With hybrid DFT (HSE06), we obtain for a Tl5Br4I(100) slab (No. 12) (13.5-Å-thick slab) a mean NN distance of 3.186 Å, a film thickness t from the outermost nuclear positions of 12.21 Å and a closest atom–atom distance of 3.061 Å.
With evGW@r2SCAN, we obtain for neutral V_Te (site 2 of 5) in Zn8SeTe7 (No. 8) (supercell size: 32 atoms) a calculated widest band gap in the vicinity of the Fermi level of 2.167 eV and a calculated energy gap between occupied and unoccupied states of 2.167 eV.
With DFT-PBEsol, we obtain for a (010)-oriented film of Ti2GaGe3 (thickness t ≈ 11 Å (ordered-cell indices), Nb substitution at the outermost Ti sites) a mean NN distance of 2.583 Å, a thickness between the outermost atoms of 9.585 Å and a nearest-neighbour distance from a substitution site to the rest of the slab of 2.554 Å.
Calculations on Pb substituting for Sn (site 1 of 2) in NaLiSn2Br6 (R3) (1 in 6) with DFT (r2SCAN) yield a calculated widest band gap in the vicinity of the Fermi level of 2.990 eV and a calculated energy gap between occupied and unoccupied states of 2.990 eV.
With DFT-PBEsol, we obtain for Sn_Ge (5-fold site) in ThIr2Ge2 (No. 67) (1-in-12 replacement) an energy of substitution of 0.96 eV.
With HSE06+D3, we obtain for an isolated sheet of CdSn2I6 (No. 12) (layer number N = 1) an ionization energy of 6.22 eV.
With optB86b-vdW+SOC, we obtain for a UCuSb2(100) slab (No. 129) (6.4-Å-thick slab) (remark: doubtful: it includes the strain energy of another functional's geometry) a surface energy γ of 1.20 J/m².
Calculations on a CsInBr3(010) slab (No. 2) (22.5-Å-thick slab) with DFT (LDA) yield an ionization energy of 6.04 eV.
With hybrid DFT (HSE06), we obtain for a Cd2HgSSe2(010) slab (No. 36) (3.7-Å-thick slab) a calculated band gap of 2.31 eV.
With DFT (r2SCAN), we obtain for neutral V_La in LaScPd2 (No. 123) (supercell size: 32 atoms) a mean radial displacement of the defect's first coordination shell (positive outward) of -0.062 Å and a displacement d_max of the most displaced host atom of 0.424 Å.
Calculations on Cl substituting for S in a sheet of Mg2Ga2S2Se3 (12.5% Cl) with DFT-PBEsol (remark: doubtful: the k-mesh, or the interpolation on it, may be too coarse) yield an E_vac − E_F of 3.81 eV.
With SevenNet-l3i5 (machine-learned potential), we obtain for CaMgZn2Al (I-4m2) a lowest zone-centre optic mode frequency (negative when imaginary) of 91.14 cm-1.
Calculations on FePd8Ni2 (No. 12) with PET-OMat-S (machine-learned potential) yield a bulk modulus K of 138 GPa.
With DFT (r2SCAN), we obtain for Y4TeSSe4 (Cm) an electron effective mass of 0.41 m_e.
With DFT (r2SCAN), we obtain for Rb2TlFeO4 (No. 82) (remark: not the ground state) a second-order elastic constant C33 of 43.25 GPa, a second-order elastic constant C44 of 22.24 GPa, a largest on-site spin moment of 3.933 Bohr magnetons, a ν (Hill average) of 0.390, a polycrystalline longitudinal elastic wave velocity v_l of 3.421 km/s and a S-wave velocity of the polycrystalline material of 1.452 km/s.
Calculations on the (11-20) surface of CaHgO2 (P63/mmc) (7.1 Å film) with DFT-PBEsol yield an ionization energy of 4.83 eV.